Computed values

Task: estimate the r²SCAN result for RaHfS₃ (space group I4/mcm).
Answer: electronic part of the relative permittivity (ε_el) 7.71, lowest optical phonon frequency ω_opt(Γ) 37 1/cm, highest Γ-point phonon frequency including LO–TO splitting 444 1/cm and mean wavenumber of the polar vibrational modes 82 1/cm

Q: What does r²SCAN give for CaNiSi₂ (space group Cmcm)?
A: The mass density is 3.86 g/cm^3, the E_hull (compound itself excluded from the hull) is -12 meV/atom, the cohesive energy (E_coh) is 4.63 eV per atom and the DOS at E_F is 0.39 per eV per atom.

Q: What does HSE give for Cs₂PdC₂ (space group P-3m1)?
A: The computed lowest direct bandgap is 2.65 eV.

Task: estimate the r²SCAN result for Ca₂CdWO₆ (space group R3).
Answer: formation energy from the elements -2.62 eV per atom

Task: estimate the r²SCAN+rVV10 result for RbK₄Bi₂ (space group R-3m).
Answer: atomic volume 44.2 Å³ per atom

Q: What does r²SCANh give for K₂ZrAs₂O₆ (space group R-3m)?
A: The computed band-gap energy is 4.10 eV.

Task: estimate the optB86b-vdW result for cubic perovskite CsSnI₃.
Answer: computed band-gap energy 0.25 eV

Q: What does r²SCAN give for Rb₃(CO₃)F (space group R-3c)?
A: The computed band-gap energy is 4.25 eV.